DFT results

At the r²SCAN level, W substituting for Fe (site 5 of 7) in Fe11Co2Pt2Ni in Pmm2 (1 in 22) shows a substitution energy of 1.4 eV. According to AM05, substitutional B on the Al site in Zr5AlSn3 in #193 (1 in 4) (remark: doubtful: it includes the strain energy of another functional's geometry) has a substitution energy of -0.3 eV. According to DFT-LDA, Mg substituting for Pd in PdNiGe in P4/nmm (1 in 8) (remark: doubtful: it includes the strain energy of another functional's geometry) has a substitution energy of 1.1 eV. At the MACE-MPA-0 (machine-learned potential) level, Hf substituting for Pb in rock-salt PbSe in Fm-3m (1 in 16) shows a substitution energy of -1.1 eV. According to PET-MAD-S 1.6 (machine-learned potential), substitutional Tl on the In site (11-fold site) in Pt2In3 in #164 (1 in 18) has a substitution energy of 0.9 eV. At the GGA-PBEsol level, substitutional Co on the Pd site in BaPdZn2 in #63 (1 in 8) shows a substitution energy of 1.6 eV. According to SG4, substitutional Ga on the Mg site in MgAg2GeO4 in #82 (1 in 4) has a substitution energy of 1.6 eV. At the PET-OMAD-S (machine-learned potential) level, substitutional Si on the C site in Zr2AuC in #194 (1 in 8) shows a substitution energy of 2.2 eV. According to r²SCAN, S substituting for O (site 2 of 5) in Y2VO5 in C2/c (1 in 20) has a substitution energy of 2.9 eV. According to r²SCAN, substitutional Mo on the In site in InAs (1 in 16) (remark: doubtful) has a substitution energy of 2.6 eV. At the HSE level, substitutional Hf on the La site in LaPdZn in #157 (1 in 9) shows a substitution energy of 1.1 eV. At the GGA-PBEsol level, substitutional Hf on the Sc site in L12 ScIr3 (1 in 8) shows a substitution energy of -0.7 eV. At the DFT-LDA level, Cl substituting for S (site 3 of 4) in Pt4S4Se3Te in Pm (1 in 8) (remark: doubtful: it includes the strain energy of another functional's geometry) shows a substitution energy of 0.4 eV. According to rVV10, substitutional Bi on the Te site (site 2 of 2) in Ge8SSe5Te2 in #6 (1 in 4) has a substitution energy of 1.3 eV. According to r²SCAN, substitutional La on the Ba site in BaAu2In in #166 (1 in 8) has a substitution energy of 0.2 eV. According to PET-OMAD-S (machine-learned potential), substitutional Pb on the Sn site in PdAgSn4 in #123 (1 in 16) has a substitution energy of 0.3 eV. At the GGA-PBEsol level, substitutional Na on the K site in KBrF4 in #140 (1 in 4) shows a substitution energy of 0.6 eV. According to HSE, Rh substituting for Y in M'-YTaO4 in P2/c (1 in 4) has a substitution energy of 8.7 eV. At the HSE level, substitutional P on the O site (site 1 of 6) in Y4Zr3O12 in #2 (1 in 24) shows a substitution energy of 7.0 eV. At the r²SCAN level, S substituting for Se in Zr3Zn4Se in I4/mcm (1 in 4) shows a substitution energy of -0.8 eV. At the r2SCAN+SOC level, Sn substituting for Ga in Rh7Ga in Fm-3m (1 in 4) shows a substitution energy of 0.4 eV. According to HSE, substitutional Sc on the Zr site in Zr2Pd9Zn in #123 (1 in 4) has a substitution energy of 0.1 eV. At the SCAN+rVV10 level, substitutional Pb on the Ga site (site 1 of 3) in In3Ga3Al2Sb8 in #8 (1 in 9) (remark: doubtful: it includes the strain energy of another functional's geometry) shows a substitution energy of 0.7 eV. According to HSE, substitutional N on the O site (site 1 of 3) in HfAsO4F in #12 (1 in 16) has a substitution energy of 4.9 eV.